DFT results

Al₈CuRu₃ in C2/m; DFT-PBEsol; density of electronic states g(E) within roughly 0.4 eV on either side of the Fermi level 0.258 states/eV per atom
D022 titanium trialuminide, Au incorporated on the Al sublattice (site 1 of 2), 1 out of 27; AM05 (remark: doubtful: it includes the strain energy of another functional's geometry); ΔE_sub 0.62 eV
Hf3Sn2S7Se3 in P3m1, As substituting for Se (site 3 of 3), 1 in 9; r2SCAN+rVV10 (remark: doubtful: it includes the strain energy of another functional's geometry); ΔE_sub 1.71 eV
aluminium niobate in P2/c, neutral Nb-on-Al antisite, supercell of 48 atoms; DFT-r2SCAN; average outward displacement of the defect's nearest neighbors 0.113 Å; maximum host-atom displacement 0.151 Å
tetragonal silver indium diselenide, Ta incorporated on the Ag sublattice, 1 out of 8; r2SCAN+D3(BJ); ΔE_sub 2.46 eV
InZr₇ in Fm3̄m, neutral Zr vacancy (next to 2 In and 10 Zr), 32-site supercell, μ_In at the In-rich limit; DFT-PBEsol; ΔEf 2.11 eV
Ni3AuSn2Bi in P1; DFT-HSE06; calculated Eg 0.00 eV
Mn₇Cr₂Hf₃ in C2/m; DFT-r2SCAN (remark: doubtful: the cell may not be fully relaxed); maximum local spin moment 3.364 μB
Bi₃Sr₂ in C2/m, Ge incorporated on the Bi sublattice (9-fold site), 1 out of 15; DFT-HSE06 (remark: doubtful: it includes the strain energy of another functional's geometry); ΔE_sub 0.75 eV
Cu2Bi2O2SSe in P4mm; r2SCAN+rVV10; directionally averaged hole effective mass (harmonic mean) 0.645 m_e
titanium(IV) sulfide in C2/m, 2D sheet, 2 ML; r2SCAN+D3(BJ); IP 6.05 eV
CoFeLa₂CGe₂ in Cm; DFT-r2SCAN (remark: doubtful: it includes the strain energy of another functional's geometry); heat of formation -0.55 eV/atom
Ga₇PAs₆ in Cm, neutral Ga vacancy (site 6 of 7), supercell size: 42 atoms, reference: pure elements; DFT-r2SCAN (remark: doubtful); ΔEf 3.60 eV
TiVLiSe₄ in Cm, (010) surface plane, 6.9 Å thin film; DFT-HSE06 (remark: doubtful: it includes the strain energy of another functional's geometry); surface energy γ 0.48 J/m²
Pd₃Te₂ in Cmcm, (110) surface plane, 7.4 Å thin film; DFT-r2SCAN; electron work function 4.72 eV
InAl3PAs3 in Pmm2; DFT-r2SCAN; calculated maximum bandgap in the neighbourhood of the Fermi energy 1.609 eV; calculated gap between the highest occupied and lowest unoccupied levels 1.609 eV
CaScTiPt2 in I-4m2, (100) surface, 8.7 Å film; DFT-r2SCAN; density of electronic states g(E) within roughly 0.2 eV on either side of the Fermi level 1.100 states/eV per atom
Al₂ZnCu₄Ti in P4/mmm; r2SCAN+D3(BJ)-ATM; density of electronic states g(E) within roughly 0.4 eV on either side of the Fermi level 0.389 states/eV per atom
SrAu2Zn2 in I4/mmm; MACE-MPA-0 (machine-learned potential); heat of formation -0.52 eV/atom
AgPd₅ in P4/mmm, (101) surface plane, 10.7 Å thin film; r2SCAN+SOC (remark: doubtful: it includes the strain energy of another functional's geometry); surface energy γ 1.60 J/m²
ordered Ba₀.₅Ca₀.₅F in R3̄m, (101̄0) surface plane, 7.5 Å thin film; r2SCAN+SOC; surface energy γ 0.54 J/m²
Zn₂Sc₂O₅ in P3̄m1; SevenNet-l3i5 (machine-learned potential); C44 8.70 GPa; Poisson's ratio (Hill) 0.349
Ga₂Co in Cmcm, (010) surface plane, 12.6 Å thin film; DFT-HSE06 (remark: doubtful: it includes the strain energy of another functional's geometry); surface energy γ 1.40 J/m²
Au₁₂Pd₃V in P4/mmm; DFT-PBEsol; density of electronic states g(E) within roughly 0.4 eV on either side of the Fermi level 0.534 states/eV per atom; DOS spin polarization near EF 27.51 %; maximum local spin moment 2.307 μB
Zn₄Pt₄Sr₃ in C2/m; r2SCAN+SOC; density of electronic states g(E) within roughly 0.4 eV on either side of the Fermi level 0.344 states/eV per atom
AgK₃H₄ in Imm2; DFT-PBEsol; electron effective mass m* 0.69 m_e
VTi₂Si₆ in C222; DFT-PBEsol; average volume per atom 13.3 Å³ per atom
Ga₃Co₇ in C2/m, (110) surface plane, 7.6 Å thin film; DFT-PBEsol; mean NN distance 2.353 Å; vertical distance between the film's topmost and bottommost nuclei 6.634 Å; shortest interatomic distance 2.248 Å
Mo₂FeKO₈ in P3̄m1, neutral O vacancy (1-fold site), supercell of 36 atoms; vdW-DF2 (remark: doubtful); calculated maximum bandgap in the neighbourhood of the Fermi energy 0.742 eV; calculated gap between the highest occupied and lowest unoccupied levels 0.000 eV
PbCl2-type calcium fluoride, Ba incorporated on the Ca sublattice, 12.5% Ba doping; GW (G0W0@r2SCAN); calculated maximum bandgap in the neighbourhood of the Fermi energy 10.83 eV; calculated gap between the highest occupied and lowest unoccupied levels 10.83 eV; vs expt.: undoped CaF2 (Fm-3m): band gap 11.8 eV (indirect)
HfNbSn2S8 in P3m1, Bi substituting for Sn (site 2 of 2), 1 in 6; rVV10; density of electronic states g(E) within roughly 0.4 eV on either side of the Fermi level 0.270 states/eV per atom
Ag₃Y₄Ca₂ in Amm2; DFT (LDA) (remark: doubtful: it includes the strain energy of another functional's geometry); heat of formation -0.12 eV/atom